SiHMe3 adsorbed on bare rutile SnO2(110), coverage 0.78 × 10¹⁴ cm⁻², molecular state
functional: ωB97M-V//r2SCAN+rVV10
remark: not checked against measurements; depends on the slab's thickness; at best metastable, as a reacted form is lower in r2SCAN+rVV10
energy of adsorption, negative when adsorption is favorable: -1.37 eV

beta-Ga2O3 (C2/m), Cl on O's site next to Mg on Ga's site, charge +1, spin 1/2, on the O site with 3 Ga at a mean 1.91 Å and the Ga site with 6 O at a mean 2.00 Å, about C1 symmetry, nucleus: O with 2 Ga at 1.92 to 2.09 Å and 1 Mg at 2.17 Å, with the most spin
functional: HSE06
a_iso(¹⁷O): -52.4 MHz
anisotropic ¹⁷O hyperfine coupling constant b (A∥ = a + 2b): -129 MHz
nuclear quadrupole coupling constant of ¹⁷O: -13.9 MHz
quadrupole asymmetry parameter: 0.45
net spin within the atom's Voronoi cell: 0.876 electrons
atomic s spin population ρs (PAW sphere): 0.013 electrons

InGaZnO₄ in the amorphous phase, Zn atom (bonded to 3 O; to 4 O without the defect; 3.75 Å from the defect) at interstitial H (charge -1; as H on metal; nearest metals In at 1.8 Å, In at 2.2 Å, Zn at 2.4 Å, Ga at 3.1 Å and Ga at 3.3 Å)
functional: r2SCAN
remark: such values missed their lab check; a learned potential made the glass; usually not the lowest form at this charge; includes a lasting rearrangement of the glass
nuclear quadrupole coupling constant C_Q of ⁶⁷Zn: 56.0 MHz
η (EFG): 0.40

adlayer of NiCp on Al-terminated Ni2Al3(10-11), simulation cell of 1.21 nm² in the surface plane
functional: optB88-vdW//rev-vdW-DF2
remark: not checked against measurements
adsorbate formation energy averaged over the layer, 0.8 nm⁻², with chemical potentials set by Ni(s), CH₄(g) and H₂(g): 3.50 eV
adsorbate formation energy averaged over the layer, 1.7 nm⁻², with chemical potentials set by Ni(s), CH₄(g) and H₂(g): 3.48 eV
adsorbate formation energy averaged over the layer, 2.5 nm⁻², with chemical potentials set by Ni(s), CH₄(g) and H₂(g): 3.58 eV
adsorbate formation energy averaged over the layer, 3.3 nm⁻², with chemical potentials set by Ni(s), CH₄(g) and H₂(g): 3.85 eV
adsorbate formation energy averaged over the layer, 4.1 nm⁻², with chemical potentials set by Ni(s), CH₄(g) and H₂(g): 4.41 eV

zirconium disilicide (Cmcm), nickel interstitial migration, lattice parameters ordered b > a > c
functional: RPBE on r2SCAN geometries
remark: not checked against measurements
migration energy in the (010) plane: 2.88 eV
upper bound on the 3D migration barrier: 4.24 eV
highest saddle-point energy along the Ni diffusion path relative to bulk Ni: 1.94 eV

gaseous MoCp2Me, name: bis(cyclopentadienyl)(methyl)molybdenum
functional: binary-encounter-Bethe (BEB) theory on G0W0 levels//ωB97X-D3(BJ)
remark: not checked against measurements
maximum total EI cross section: 35.8 Å²
electron energy at the ionization cross section maximum: 68 eV

zinc-blende Ge0.5Si0.5, Er on the Ge site, ordered model, charge +1, Er relaxed off the site
functional: r2SCAN + T-matrix
remark: not checked against measurements; the real, disordered material conducts heat much less well; sensitive to a small gap between the defect's levels
lowest frequency of resonant phonon scattering, identified from phase shifts, sharp or broad: 1.3 THz

gas-phase insertion TaH3Cp2 + SiCl2 → TaH2(SiHCl2)Cp2
functional: ωB97X-D3(BJ)
R_Ta–H (reacting bond in reactant 1): 1.77 Å
Mayer bond order of the reacting Ta-H bond in the first reactant: 0.92
Ta partial charge in the first reactant (Hirshfeld scheme): 0.25 e

AlN(0001) with 3/4 ML of F (1 ML = one per top-layer Al atom), Si atom (in ClH2Si; bonded to 2 H and Cl, and to F of the surface) of reacted SiH2Cl2 (split into ClH2Si (on Al and F) and Cl (on Al)), adsorbed at an areal density of 1.00/nm²
functional: PBEsol ΔSCF on r2SCAN+rVV10 geometries
remark: not checked against measurements; the slab has an unscreened polarization field; other products may be lower
chemical shift of the silicon 2p3/2 binding energy relative to Si with 2 H and 2 Cl neighbours in SiH₂Cl₂ vapour: 0.89 eV

a Ge dangling bond (backed by two Ge and one O) near the interface of SiO2 on Ge(001), 0.6 Å into the Ge from interface 1, total charge +1, reaction: Ge-H → bare Ge + H in a nearby bond
functional: r2SCAN
remark: one path at one site in one model; a carrier stays in the bands, so the reacting atoms have another charge; only H's modes are counted; not checked against measurements
ZPE correction to Ea,fwd with ordinary hydrogen (protium): -0.066 eV
zero-point energy contribution to the forward reaction barrier for deuterium: -0.047 eV
ΔZPE of the reverse barrier with hydrogen: -0.042 eV
ZPE correction to the reverse activation energy (D): -0.030 eV
zero-point energy contribution to ΔE of reaction, with hydrogen: -0.024 eV
ZPE correction to the reaction energy (D): -0.017 eV

perovskite SrZrO3 with 1 Y for Zr and 1 interstitial H in 8 formula units, lowest arrangement found, stress-free, space group P1, pseudocubic axes a ≤ b ≤ c
functional: LDA
remark: not checked against measurements
lattice parameter a: 4.046 Å
b: 4.073 Å
cell length c: 4.115 Å
volume per f.u.: 67.80 Å3
⟨B–X–B⟩ angle (B = octahedral cation, X = bridging anion): 152.3 degrees
largest deviation of α, β or γ from 90°: 0.7 degrees

hydroxylated m-ZrO₂(1̄11) slab with 4.5 bridge-bonded OH per nm² of surface, surface Zr atom (bonded to 6 O, and to N of the adsorbate; 1.3 Å below the adsorbate-free surface's top heavy atom) beside the adsorbed product of the step O-H* + O-Zr(NMe2)3* → (O)2Zr(NMe2)2* + HNMe2 (earlier: Zr(NMe2)4 binds at O-H and loses NMe2 as HNMe2), adsorbed at an areal density of 0.75/nm²
functional: PBEsol ΔSCF on r2SCAN+rVV10 geometries
remark: its lab check passed, but had no case like this; its calibration, in a metal, may not carry over; the product may have lower forms; less sure for a transition metal in a compound
Zr 3d5/2 core ionization energy (relative to the vacuum level of the surface with no adsorbate, calibrated using one experimental peak): 185.67 eV

reaction of aqueous HF₂⁻ with SiH₂(NH₂)-H (H-rich nitride or polysilazane cluster) that breaks the Si-H bond, extra explicit waters: 3, etchant: 1 M, mechanism: associative
functional: ωB97M-V/C-PCM//B3LYP-D4
remark: this method missed its lab check
G(reactant complex) − G(separated reactants) at 25 °C: 43.8 kJ/mol
Gibbs free energy of the first transition state (Si-F bond formation) relative to the separated reactants at 25 °C: 50.0 kJ/mol
ΔG for forming the first intermediate, an adduct, from the separate reactants at 25 °C: -24.4 kJ/mol
G(TS2) − ΣG(isolated reactants) for the Si–F bond-forming step at 25 °C: 10.9 kJ/mol
ΔG of the second intermediate vs. separated reactants (adduct, 25 °C): -9.7 kJ/mol
free energy at 25 °C of the third activated complex (cleavage of the Si-H bond) with the separated reactants taken as zero: 38.1 kJ/mol

θ-CuAl₂ symmetric tilt grain boundary (112)[11̄0] with substitutional Ag on Al sites, 1.21 solutes per nm² of boundary
functional: r2SCAN + Landauer transport
remark: this method missed its lab check on pure metals' clean boundaries; may include another fault beside the boundary; a lower structure may exist; may not be converged
RA_doped − RA_clean: 0.022 fΩ m²
areal resistance: 0.610 fΩ m²
average reflection probability R: 37.7 %
Landauer G/A: 0.6188 ×10¹⁵ S/m²

transition-state structure for O diffusing into the Ru(101̄1) slab, weakest-bound O_ads of 7 per cell (10.6 atoms nm⁻²), between its minimum-energy sites on the surface and in the first 2.15 Å below, coadsorbates staying on the surface
functional: rev-vdW-DF2
Δz of O from the topmost clean-surface atoms (positive outward): -0.22 Å
distance between O and the closest Ru atom: 1.94 Å
shortest distance from this oxygen atom to another oxygen atom of the layer: 2.49 Å
q_Bader(O): -0.89 e

carbon (Fd3̄m), tellurium on a lattice site (TeC), q = +1, S = 1/2, no scattering by free electrons or holes
functional: HSE06 (partly with r2SCAN force constants) + T-matrix and Boltzmann transport
remark: the same calculation in r2SCAN missed its lab check on dopants that give free carriers; leaves out scattering by the defect's spin or reorientation; from a small supercell, whose images affect the defect strongly
κ_lat(300 K) at a defect concentration of 1×10¹⁷ cm⁻³: 2550 W/mK
lattice component of the thermal conductivity at 300 K with 1 × 10¹⁸ defects per cm³: 2230 W/mK
κph (T = 300 K, n_def = 1 × 10¹⁹ cm⁻³): 1260 W/mK
κL at 300 K with 1 × 10²⁰ defects/cm³: 337 W/mK

hydroxylated monoclinic HfO2(001), with 7.6 bridging OH per nm², then modified (added HF: 5.7 per nm²), recoil ejection of HfF from the surface, 13.02 eV kick of the HfF group as a whole away from the surface along its normal, attached through 5 Hf-O and 1 Hf-F bonds, Hf 1.93 Å below the topmost atom, 1.06 nm² cell at 0 K, one trajectory
functional: r2SCAN molecular dynamics
remark: may be off, as the trajectory didn't conserve energy well
potential energy change at 14.8 fs: 1.58 eV
potential energy change at 31.3 fs: 3.38 eV
potential energy change at 50.8 fs: 4.99 eV
potential energy change at 73.3 fs: 6.59 eV
potential energy change at 103.3 fs: 7.75 eV
potential energy change at 148.3 fs: 8.44 eV

amorphous ternary oxide containing indium and zinc in a mole ratio of 2 to 1, Zn atom (bonded to 4 O at 1.92 to 2.02 Å), melt-quench model no. 5, without defects
functional: r2SCAN
remark: such values missed their lab check; a learned potential made the glass
nuclear quadrupole coupling constant C_Q of ⁶⁷Zn: 16.5 MHz
η (EFG): 0.85

gaseous Bi(OtBu)3, name: tris(tert-butoxo)bismuth
functional: G0W0@ωB97X-D3(BJ)//ωB97X-D3(BJ)
binding energy of occupied level 1 counted down from the HOMO, degenerate levels counted once: 9.1 eV

hafnium zirconate (Pc), interstitial hydrogen neighboring a lanthanum dopant on a zirconium site (Hᵢ–La_Zr), polar orthorhombic phase, Hf and Zr in alternate (001) planes, charge -2, C1 symmetry, atom: the defect's H, with 1 Hf, 1 Zr, 5 O and 1 La as neighbours
functional: r2SCAN
highest local vibrational mode (LVM) frequency with only this atom allowed to move: 1414 cm^-1
single-atom vibrational frequency along the axis of intermediate stiffness with all other atoms frozen: 1157 cm^-1
single-atom vibrational frequency in the softest direction with all other atoms frozen: 1095 cm^-1

amorphous In-Ga-Zn oxide (In:Ga:Zn = 2:3:1), O atom (of a hydroxyl; neighbours In at 2.14 Å (which has 5 O), In at 2.37 Å (6 O), In at 2.43 Å (5 O); H at 0.986 Å; 0.99 Å from the defect) at interstitial H (charge +1; as a hydroxyl; nearest metals In at 2.5 Å, In at 2.6 Å, In at 2.8 Å, In at 2.9 Å and Ga at 3.1 Å)
functional: r2SCAN
remark: not checked against measurements; a learned potential made the glass; without the cell's charged background, about 0.2 eV higher per unit of positive charge; with the core hole its sign may differ
O 1s binding energy shift in the initial-state approximation, relative to the O mean in the pristine film: 1.16 eV
initial-state chemical shift of the O 1s XPS binding energy from the same atom's defect-free value: 1.57 eV

amorphous ternary oxide containing indium and gallium in a mole ratio of 3 to 1, O atom (of a hydroxyl; neighbours Ga at 2.00 Å (which has 6 O), In at 2.14 Å (6 O); H at 0.979 Å; 0.98 Å from the defect) at interstitial H (charge +1; as a hydroxyl; nearest metals Ga at 2.5 Å, In at 2.5 Å, Ga at 2.7 Å, In at 2.7 Å and Ga at 3.0 Å)
functional: LAK with a full core hole on r2SCAN geometries
remark: such values missed their lab check; a learned potential made the glass; includes a lasting rearrangement of the glass
defect-induced shift of the same atom's O K-edge onset: 1.81 eV
O K-edge absorption centroid shift relative to the same atom without the defect: 0.67 eV

4H-SiC (P63mc), Mg on Si's site next to Sc on Si's site, 4H polytype, charge -1, spin 1, on the hexagonal site of Si and the quasi-cubic site of Si, about C1 symmetry, nucleus: Si with 4 C at 1.80 to 1.89 Å, 1.8 Å from the atom with the most spin
functional: PBEsol on HSE06 geometries
remark: the ground state is unsure; the isotropic part lacks core polarization
isotropic part of the ²⁹Si hyperfine tensor: 8.80 MHz
²⁹Si anisotropic hyperfine parameter b (with A∥ = a + 2b): 0.17 MHz

ZnMgO₂ (Pmc2₁), chlorine dopant on an oxygen site (ClO), ordered alloy, Wyckoff position 2a, neighbors: 2 Mg + 2 Zn, mean distance 1.98 Å, elemental reservoirs
functional: r2SCAN with HSE06 band edges
remark: not converged with the cell's size; not checked against measurements
formation energy with the Fermi level at midgap: 1.10 eV
defect charge state q (EF at midgap): 1 e

gaseous SeCl(NHtBu), name: (tert-butylamido)chloroselenium
functional: G0W0@ωB97X-D3(BJ)//ωB97X-D3(BJ)
binding energy of occupied level 7 counted down from the HOMO, degenerate levels counted once: 13.4 eV
binding energy of occupied level 8 counted down from the HOMO, degenerate levels counted once: 13.5 eV
binding energy of occupied level 9 counted down from the HOMO, degenerate levels counted once: 13.9 eV
binding energy of occupied level 10 counted down from the HOMO, degenerate levels counted once: 14.3 eV
binding energy of occupied level 11 counted down from the HOMO, degenerate levels counted once: 14.9 eV
binding energy of occupied level 12 counted down from the HOMO, degenerate levels counted once: 15.8 eV

β-Si3N4(0001) with 6.0 NH2 and 6.0 NH per nm², band of the twist of NH2 bonded to Hf and Si (mixed with the rock of NH2 bonded to Hf and Si; one mode per cell) at the reacting site after the step N-Hf(NH2)(NEtMe)2* + NH3 → N-Hf(NH2)2(NEtMe)* + HNEtMe (earlier: Hf(NEtMe)4 binds at N-H and loses NEtMe as HNEtMe, then NH3 replaces the grafted group's NEtMe with NH2, releasing HNEtMe), 1.5 nm² cell
functional: r2SCAN+rVV10
remark: such values missed their lab check in r2SCAN+rVV10; the product may have lower forms
harmonic frequency ω: 915 cm^-1

GaAl7N8 (Cm), Se on N's site, an ordered alloy, on the 4b site with 3 Al + 1 Ga neighbours at a mean 1.90 Å
functional: DD-RSH-CAM
remark: a lower state may be missing; this method missed its lab check on levels
ZPL (h⁺ capture at q = 0): 5.52 eV
dFC (hole capture, initial charge state 0): 1.24 eV
average phonon energy ⟨ħω⟩ for hole trapping at a defect of charge 0: 73 meV
lower bound on the HR factor for hole capture at charge 0: 17.1
classical hole capture barrier from the configuration coordinate diagram (initial charge 0): 3.68 eV
emission peak energy for radiative hole capture in charge state 0: 4.27 eV

disilicon dinitride oxide (Cmc2₁), bismuth dopant on a silicon site (BiSi), spin-polarized, total moment 0 μB at charge state +1 and 1 μB at charge state 0
functional: DD-r2SCAN
mass-weighted displacement ΔQ between charge states +1 and 0: 4.15 amu^½ Å
maximum displacement of any atom between the q = +1 and q = 0 geometries: 0.42 Å

α-quartz silicon(IV) oxide (P3₂21), tin dopant on a silicon site neighboring an aluminum dopant on a silicon site (SnSi–AlSi), charge 0, spin 1/2, about C1 symmetry, nucleus: O with 1 Si at 1.59 Å and 1 Al at 1.69 Å, 2.67 Å from the atom with the most spin
functional: DD-PBE0 on HSE06 geometries
remark: HSE06, which gave the structure, may spread the hole too far
a_iso(¹⁷O): -1.74 MHz
anisotropic ¹⁷O hyperfine coupling constant b (A∥ = a + 2b): -4.86 MHz
nuclear quadrupole coupling constant of ¹⁷O: -3.74 MHz
net spin within the atom's Voronoi cell: 0.024 electrons

(110)-oriented silicon in which every top surface atom carries one H atom, etch step H2O2(g) → H2O (near the surface, with no covalent bond to it) + O (on the site's own Si and its neighbour Si), with the surface's Si-Si parted (the first reaction of H2O2 near the Si-Si back bond of (*Si)(*SiH)2SiF), periodic slab with a lateral area of 1.25 nm²
functional: rev-vdW-DF2//r2SCAN+rVV10
remark: r2SCAN+rVV10 missed its lab check on barriers; a structure isn't fully relaxed; another bond may react more easily
energy barrier from the adsorbed reactants to the transition state: 0.46 eV
saddle-point energy relative to the separated-reactant asymptote: 0.19 eV
reverse activation energy: 4.94 eV
overall reaction barrier, taken as the greatest climb from any state to one after it: 0.46 eV

nickel at the coherent interface between Rh(111) and Ru(0001), area per solute 0.75 nm², surface cell ratio 1:1, relative rotation 0°, residual Ru strain -0.6% / -0.6%
functional: RPBE
remark: the same calculation in r2SCAN missed its lab check; an idealized interface, with no sites tried inside the Ru; the conductor would break within itself first
ΔW_sep per solute atom (Rice-Wang), solute on the Ru fracture surface, negative for embrittlement: 0.36 eV

amorphous In-Ga-Zn oxide (In:Ga:Zn = 10:1:1), In atom (bonded to 5 O at 2.06 to 2.29 Å), defect-free, quenched sample 5
functional: HSE06 on r2SCAN geometries
remark: such values missed their lab check, which had only other elements; a learned potential made the glass
¹¹⁵In nuclear quadrupole coupling constant (C_Q): 256 MHz